First-principles data

## hydroxylated monoclinic HfO2(001), with 7.6 bridging OH per nm², surface Hf atom (bonded to 6 O, and to O of the adsorbate; 1.1 Å below the adsorbate-free surface's top heavy atom) beside intact adsorbed RuO4, coverage 0.95 per nm²
r2SCAN on r2SCAN+rVV10 geometries results
Bader charge of Hf (ground state): 2.64 e
Bader charge of Hf (with the core hole, counting its charge): 2.79 e